[r2SCAN+rVV10] W(CO)₆ on Mo(110) bearing a (2×1) half layer of O at threefold sites, undissociated, 0.89 molecules/nm² (remark: at best metastable, as a reacted form is lower in r2SCAN+rVV10): shortest bond length between an O atom of the adsorbate and an Mo atom of the surface = 2.17 Å, shortest bond length between an C atom of the adsorbate and an Mo atom of the surface = 2.04 Å, largest Δd(W-C) on adsorption = 0.195 Å, largest Δd(C-O) on adsorption = 0.154 Å